{"formula": "rubidium germyl", "sg": "R3m", "xc": "r2SCAN", "remark": "without LO-TO splitting", "maximum zone-center phonon frequency (no LO-TO splitting) [cm⁻¹]": 1720}
{"formula": "TaIrRhZn", "sg": "I-4m2", "xc": "HSE06", "remark": "without LO-TO splitting", "maximum zone-center phonon frequency (no LO-TO splitting) [cm⁻¹]": 208}
{"formula": "Al5P2As2Sb", "sg": "R3m", "xc": "GFN1-xTB (tight binding)", "remark": "without LO-TO splitting", "maximum zone-center phonon frequency (no LO-TO splitting) [cm⁻¹]": 460}
{"formula": "CaLi2Zn2", "sg": "I4/mmm", "xc": "HSE06", "remark": "without LO-TO splitting", "maximum zone-center phonon frequency (no LO-TO splitting) [cm⁻¹]": 352}
{"formula": "Cs2LiGaCl6", "sg": "P-3m1", "xc": "PET-OMat-S (machine-learned potential)", "remark": "without LO-TO splitting", "maximum zone-center phonon frequency (no LO-TO splitting) [cm⁻¹]": 325}
{"formula": "Hg2Cd3S3Te2", "sg": "R3m", "xc": "PBEsol", "remark": "without LO-TO splitting", "maximum zone-center phonon frequency (no LO-TO splitting) [cm⁻¹]": 281}
{"formula": "Pd3In", "sg": "Pmmn", "xc": "r2SCAN", "remark": "without LO-TO splitting", "maximum zone-center phonon frequency (no LO-TO splitting) [cm⁻¹]": 202}
{"formula": "SrPdH4", "sg": "Immm", "xc": "r2SCAN", "remark": "without LO-TO splitting", "maximum zone-center phonon frequency (no LO-TO splitting) [cm⁻¹]": 1962}
{"formula": "Ga3As2Sb", "sg": "P3m1", "xc": "PBEsol", "remark": "without LO-TO splitting", "maximum zone-center phonon frequency (no LO-TO splitting) [cm⁻¹]": 256}
{"formula": "Nb2Pd", "sg": "Fmmm", "case": "-1% biaxial strain in the (100) plane", "xc": "r2SCAN", "remark": "without LO-TO splitting", "maximum zone-center phonon frequency (no LO-TO splitting) [cm⁻¹]": 236}
{"formula": "CoPdCu2In", "sg": "P3m1", "case": "in the CoPdAu2In lattice", "xc": "r2SCAN", "remark": "without LO-TO splitting", "maximum zone-center phonon frequency (no LO-TO splitting) [cm⁻¹]": 182}
{"formula": "PbMnBr2I2", "sg": "C2/m", "case": "in the PbCdBr2I2 lattice", "xc": "HSE06+D3(BJ)", "remark": "without LO-TO splitting", "maximum zone-center phonon frequency (no LO-TO splitting) [cm⁻¹]": 164}
{"formula": "ilmenite-type ZnTiO3", "sg": "R-3", "case": "+0.75% uniaxial strain along [0001]", "xc": "r²SCAN+D3(BJ)-ATM", "remark": "without LO-TO splitting", "maximum zone-center phonon frequency (no LO-TO splitting) [cm⁻¹]": 708}
{"formula": "Ta2W", "sg": "P4/nmm", "xc": "PBEsol", "remark": "without LO-TO splitting", "maximum zone-center phonon frequency (no LO-TO splitting) [cm⁻¹]": 196}
{"formula": "GaAl2As3", "sg": "C222", "xc": "GFN1-xTB (tight binding)", "remark": "without LO-TO splitting", "maximum zone-center phonon frequency (no LO-TO splitting) [cm⁻¹]": 350}
{"formula": "Sn2GeSi5", "sg": "P3m1", "case": "ε_biax = -0.8% in the (0001) plane", "xc": "PET-OMat-S (machine-learned potential)", "remark": "without LO-TO splitting", "maximum zone-center phonon frequency (no LO-TO splitting) [cm⁻¹]": 444}
{"formula": "Ti2NbZn3", "sg": "P4/mmm", "xc": "PBEsol", "remark": "without LO-TO splitting", "maximum zone-center phonon frequency (no LO-TO splitting) [cm⁻¹]": 257}
{"formula": "Hg2Mg4SeTe5", "sg": "P3m1", "case": "-1.6% uniaxial deformation along [11-20]", "xc": "PBEsol", "remark": "without LO-TO splitting", "maximum zone-center phonon frequency (no LO-TO splitting) [cm⁻¹]": 295}
{"formula": "KRb3Sr4Bi4", "sg": "I4mm", "xc": "r2SCAN", "remark": "without LO-TO splitting", "maximum zone-center phonon frequency (no LO-TO splitting) [cm⁻¹]": 145}
{"formula": "orthorhombic antimony(III) sulfide", "case": "+2% uniaxial deformation along [001], cell otherwise fixed", "xc": "r²SCAN+D3(BJ)", "remark": "without LO-TO splitting", "maximum zone-center phonon frequency (no LO-TO splitting) [cm⁻¹]": 347}
{"formula": "Mg5TeSe4", "sg": "Immm", "xc": "MACE-MPA-0 (machine-learned potential)", "remark": "without LO-TO splitting", "maximum zone-center phonon frequency (no LO-TO splitting) [cm⁻¹]": 292}
{"formula": "Zr2N", "sg": "I4_1/amd", "xc": "HSE06", "remark": "without LO-TO splitting", "maximum zone-center phonon frequency (no LO-TO splitting) [cm⁻¹]": 545}
{"formula": "ZrPd2Au", "sg": "I4/mmm", "case": "at 5 GPa", "xc": "PET-OMat-S (machine-learned potential)", "remark": "without LO-TO splitting", "maximum zone-center phonon frequency (no LO-TO splitting) [cm⁻¹]": 184}
{"formula": "BeZn4S4Te", "sg": "R3m", "xc": "PBEsol", "remark": "without LO-TO splitting", "maximum zone-center phonon frequency (no LO-TO splitting) [cm⁻¹]": 587}
{"formula": "LuH2Cl", "sg": "R-3m", "case": "in the LuH2Br lattice", "xc": "rVV10", "remark": "without LO-TO splitting", "maximum zone-center phonon frequency (no LO-TO splitting) [cm⁻¹]": 1265}
{"formula": "Zr3AlC", "sg": "Pm-3m", "case": "in the Ti3AlC lattice", "xc": "r2SCAN", "remark": "without LO-TO splitting", "maximum zone-center phonon frequency (no LO-TO splitting) [cm⁻¹]": 812}
{"formula": "Mg2CdZnSe4", "sg": "P-42m", "xc": "PBEsol+U", "remark": "without LO-TO splitting", "maximum zone-center phonon frequency (no LO-TO splitting) [cm⁻¹]": 291}
{"formula": "Cs2TiSe3", "sg": "Cmcm", "case": "+1% biaxial strain in the (010) plane", "xc": "PET-MAD-S 1.6 (machine-learned potential)", "remark": "without LO-TO splitting", "maximum zone-center phonon frequency (no LO-TO splitting) [cm⁻¹]": 350}
{"formula": "Zr3HfCN3", "sg": "I4mm", "xc": "MACE-MPA-0 (machine-learned potential)", "remark": "without LO-TO splitting", "maximum zone-center phonon frequency (no LO-TO splitting) [cm⁻¹]": 505}
{"formula": "Sn2SeTe", "sg": "R-3m", "xc": "r2SCAN", "remark": "without LO-TO splitting", "maximum zone-center phonon frequency (no LO-TO splitting) [cm⁻¹]": 146}
{"formula": "BaIrCl6", "sg": "R-3m", "xc": "SevenNet-0 (machine-learned potential)", "remark": "without LO-TO splitting", "maximum zone-center phonon frequency (no LO-TO splitting) [cm⁻¹]": 323}
{"formula": "Rb2KInBr4", "sg": "P2/m", "xc": "PBEsol", "remark": "without LO-TO splitting", "maximum zone-center phonon frequency (no LO-TO splitting) [cm⁻¹]": 118}